Compound  Case  Method  Remark  Result
bare, unpassivated (0001) surface of the α polymorph of Al₂O₃  surface O atom (bonded to 3 Al, and to C of the adsorbate; level with the adsorbate-free surface's top heavy atom) beside intact adsorbed HCHO, adsorbed at a surface density of 0.73 × 10¹⁴ per cm²  PBEsol ΔSCF on r2SCAN+rVV10 geometries  -  BE(O 1s) relative to E_vac of the surface prior to adsorption (single-line experimental calibration) 537.07 eV; XPS chemical shift of O 1s from the substrate component 1.61 eV
hydroxylated m-ZrO₂(1̄11) at a bridging OH coverage of 4.5 nm⁻²  O atom (bonded to C and Si; one of 3 alike) of intact adsorbed (3-aminopropyl)triethoxysilane, adsorbed at a surface density of 0.75 × 10¹⁴ per cm²  HSE06 ΔSCF on r2SCAN+rVV10 geometries  its lab check passed, but had no case like this; a bond of the surface opens  BE(O 1s) relative to E_vac of the surface prior to adsorption (single-line experimental calibration) 537.61 eV; XPS chemical shift of O 1s from the substrate component 2.98 eV
(2×1)-reconstructed Ge(100) surface with one Ge–OH and one Ge–H per dimer, all Ge–OH on the same side of the row  surface O atom (bonded to Ge, and to Mg of the adsorbate; level with the adsorbate-free surface's top heavy atom) beside the adsorbed product of the step O-H* + MgCp2 → O-Mg(C5H5)* + CpH, adsorbed at a surface density of 0.78 × 10¹⁴ per cm²  PBEsol ΔSCF on r2SCAN+rVV10 geometries  its lab check passed, but had no case like this; the product may have lower forms  BE(O 1s) relative to E_vac of the surface prior to adsorption (single-line experimental calibration) 533.91 eV
bare amorphous HfO₂ substrate  surface O atom (bonded to H and 2 Hf; donating an H bond to O; 0.2 Å above the adsorbate-free surface's top heavy atom) beside reacted H2O (split into OH (on Hf) and H (on O)), adsorbed at a surface density of 0.84 × 10¹⁴ per cm²  HSE06 ΔSCF on r2SCAN+rVV10 geometries  its lab check passed, but had no case like this; one small patch, and a learned potential made the glass; other products may be lower  BE(O 1s) relative to E_vac of the surface prior to adsorption (single-line experimental calibration) 537.02 eV; XPS chemical shift of O 1s from the substrate component 1.40 eV